DFT results

According to r2SCAN, the P-B pair (PSi–BSi) in quartz (silicon(IV) oxide) (space group #154) (charge +1, C1 symmetry, local vibrational mode: the 2nd highest of 2, in a phonon gap) has a mode kinetic energy fraction on O at 1.43 Å from the defect's B of 0.03.

According to r2SCAN, interstitial C in beta-Si3N4 (space group P63/m) (charge +1, C1 symmetry, local vibrational mode: the 2nd highest of 2, mostly of atoms other than the defect's C, in a phonon gap) (remark: may lie within the host's longitudinal optical band) has a mode kinetic energy fraction on N at 1.53 Å from the defect's C of 0.42, a fraction of the mode's kinetic energy localized on the defect's C atom of 0.06, a mode kinetic energy fraction on N at 1.36 Å from the defect's C of 0.05 and a kinetic energy distribution (KED) fraction for one silicon atom 1.82 Å from the defect's carbon of 0.03.

At the r2SCAN level, interstitial N (N_i) in monoclinic hafnium(IV) oxide (space group #14) (charge +3, C1 symmetry, local vibrational mode: the highest of 3, mainly a stretch of O-N) shows a fraction of the mode's kinetic energy localized on the defect's N atom of 0.58, a mode kinetic energy fraction on O at 1.26 Å from the defect's N of 0.38 and a mode kinetic energy fraction on O at 1.28 Å from the defect's N of 0.04.

According to r2SCAN, the O-Si pair (O_i–Si_C) in 4H-carborundum (space group #186) (4H polytype, charge 0, C1 symmetry, local vibrational mode: the 2nd highest of 3 found about its light atoms, an asymmetric Si-Si-Si stretch, in a phonon gap) (remark: the structure changed as it relaxed) has a fraction of the mode's kinetic energy localized on the defect's Si atom of 0.45, a squared amplitude of the mode's normalized mass-weighted eigenvector on one Si atom 2.13 Å from the defect's Si of 0.25, a squared amplitude of the mode's normalized mass-weighted eigenvector on one Si atom 2.14 Å from the defect's Si of 0.12 and a vibration angle of the defect's Si atom with respect to the c-axis of 79 deg.

According to r2SCAN, the N-C pair (NSi–CSi) in elemental silicon (charge -1, C3v symmetry, local vibrational mode: the highest of 2, 2-fold degenerate) has a fraction of the mode's kinetic energy localized on the defect's C atom of 0.81, a fraction of the mode's kinetic energy on a Si atom 1.86 Å from the defect's C atom (larger fraction of 2 such atoms) of 0.07, a fraction of the mode's kinetic energy on a Si atom 1.86 Å from the defect's C atom (smaller fraction of 2 such atoms) of 0.06 and a kinetic energy distribution (KED) fraction for one silicon atom 1.87 Å from the defect's carbon of 0.06.

At the r2SCAN level, the H-Zn pair (H_i–Zn_Ga) in gallium mononitride (charge 0, C3v symmetry, local vibrational mode: the 3rd highest of 3, mostly of atoms other than the defect's H, in a phonon gap) shows a mode kinetic energy fraction on N at 1.01 Å from the defect's H of 0.70 and a fraction of the mode's kinetic energy localized on the defect's H atom of 0.04.

According to r2SCAN, the H-C pair (H_i–C_O) in α-aluminum(III) oxide (space group #167) (charge +1, C1 symmetry, local vibrational mode: the 3rd highest of 3, a bend or wag of H across its bond to C) has a fraction of the mode's kinetic energy localized on the defect's H atom of 0.88, a fraction of the mode's kinetic energy localized on the defect's C atom of 0.05, a mode kinetic energy fraction on O at 1.71 Å from the defect's C of 0.04 and a vibration angle of the defect's H atom with respect to the c-axis of 36 deg.